## [Ag(C2H8N2)(H2O)2]⁺ dissolved in water, roughly tetrahedral, singlet, ligand bound by 2 amine N; ligand, in any protonation state: ethylenediamine
ωB97M-V/SMD//B3LYP-D4 with no outer waters results
lowest Wiberg bond order from Ag to the ligand's amine N: 0.15
highest Wiberg bond order from Ag to the ligand's amine N: 0.16
smallest Wiberg bond order among the Ag–OH2 bonds: 0.06
largest Ag–O(water) Wiberg bond index: 0.12